Within PBEsol+DMFT, MoTiC in #160 is found to have a highest long-lived on-site d-electron moment in the paramagnetic (PM) phase of 0.114 Bohr magnetons, a maximum instantaneous local moment of a d shell of 1.752 Bohr magnetons and a quasiparticle mass enhancement 1/Z of 1.120.
Nickel replacing iron in Zn6Fe in #225 (1 in 4) was studied in PBEsol+DMFT, where its highest long-lived on-site d-electron moment in the paramagnetic (PM) phase equals 0.489 Bohr magnetons and its maximum instantaneous local moment of a d shell equals 1.732 Bohr magnetons.